| compound | case | functional | remark | result |
|---|---|---|---|---|
| Si substituting for Mo at the Σ9 (114)[1-10] symmetric tilt grain boundary in bcc Mo | one Si atom per 0.21 nm² of boundary, pulled along its normal at 0 K with the lateral lattice held, 36-site bicrystal 4.5 Å across at its narrowest with boundaries 14 Å apart, strain counted from the clean bicrystal's length, tension positive | DFT-r2SCAN | - | normal stress at 0% elongation 7.7 GPa; normal stress at 3% elongation 15.9 GPa; normal stress at 6% elongation 21.5 GPa; normal stress at 9% elongation 25.5 GPa; normal stress at 10.5% elongation 26.3 GPa; normal stress at 11.25% elongation 25.6 GPa |
| w-ZnS with a 180° domain wall on (21-30) | an IDB* with a kink every 2½ cells, whose step moves those kinks, at -4% biaxial strain across the polar axis | HSE06 on r2SCAN+rVV10 geometries | not checked against measurements | DW energy 210.6 mJ/m²; Peierls barrier of the domain wall per unit area 113.4 mJ/m² |
| one molecule of CH4 on a freestanding graphene monolayer missing two fused six-membered rings (10 atoms), with one hydrogen atom on each of the 8 pore-edge atoms | - | transition-state theory on HSE06-D3(BJ) on r2SCAN+rVV10 geometries | not checked against measurements; rough, by a factor of ten or more; no tunnelling | decadic logarithm of the sheet penetration rate (s⁻¹ per opening, from free gas at 1 bar, 25 °C) -3.9; decadic logarithm of the sheet penetration rate (s⁻¹ per opening, from free gas at 1 bar, 400 °C) 2.1 |
| CF2C(O)O* → CFC(O)O* + F* on Ru(0001) | - | r2SCAN+rVV10//rev-vdW-DF2 | not checked against measurements | reaction energy E_rxn, non-interacting separate adsorbates -0.16 eV |
| amorphous SiO2 with a methylated surface, used as a model of SiOCH, having 2.8 Si-CH3 and 1.4 OH per square nanometer | reaction [C4H9O3P]H* + Ru(EtCp)2 → [C4H9O3P]Ru(EtCp)* + EtCpH (Ru(EtCp)2 = bis(ethylcyclopentadienyl)ruthenium) at a full inhibitor layer of butylphosphonic acid (bound by BuPO3H2 + OH* → PC4H10O3* + H2O; 0.7 per nm²), 1.45 nm² cell | ωB97M-V//r2SCAN+rVV10 | not checked against measurements; one patch of a glass that a learned potential made; the slab may have a lower form | apparent barrier (transition state vs. separated reactants) 1.54 eV; reaction barrier from the adsorbed state 2.51 eV; energy of the adsorbed products relative to the separated reactants 0.40 eV; net reaction energy with reactants and products at infinite separation 1.54 eV |
| vacuum-separated ZrO2 (100) slab containing 6 cation planes and constructed from the non-centrosymmetric orthorhombic structure (space group Pca2_1) | polar axis c, with 2 × (O added as a peroxide) on each face per 26 Å² cell | LDA on r2SCAN+rVV10 geometries | not checked against measurements | surface energy (mean of both faces, relative to the crystal and free O2 at 0 K) 1.63 J m⁻²; formation energy relative to monoclinic P21/c bulk and gas-phase O2 at 0 K 476.4 meV per cation; E(parent bulk) − E(monoclinic P21/c bulk) 40.1 meV per cation; adsorption energy per O atom as peroxide, relative to the bare film and O2 (negative if favorable) -0.086 eV; size of the vacuum-level shift from one face to the other 0.00 eV |
| elemental silicon (Si) | Au–In defect pair (Au_Si–In_Si), net spin 1 μB at charge +1 and 2 μB at charge 0 | HISS | the spin is unsure; such values missed their lab check | energy released on relaxing charge state +1 from the equilibrium geometry of charge state 0 to its own 0.09 eV; Huang–Rhys S of the final charge state +1 after a vertical transition at the geometry of charge state 0 6.2; effective vibrational energy ħΩ of the charge +1 state along the +1/0 configuration coordinate 15 meV; energy released on relaxing charge state 0 from the equilibrium geometry of charge state +1 to its own 0.11 eV; Huang–Rhys S of the final charge state 0 after a vertical transition at the geometry of charge state +1 7.0; effective vibrational energy ħΩ of the charge 0 state along the +1/0 configuration coordinate 15 meV |
| TaN(100) (cubic, clean, distorted) | surface Ta atom (bonded to 5 N, and to F of the adsorbate; 0.6 Å below the adsorbate-free surface's top heavy atom; one of 4 alike) beside intact adsorbed MoF6, coverage 0.65 per nm² | r2SCAN ΔSCF on r2SCAN+rVV10 geometries | its lab check passed, but had no case like this; the thin slab distorts; the surface is metastable, as it has a lower form; the slab is probably too thin, so it may be 0.4 eV off; its calibration, in a metal, may not carry over; at best metastable, as a reacted form is lower | Ta 4f7/2 BE (vs. E_F, one-point calibration to experiment) 24.14 eV |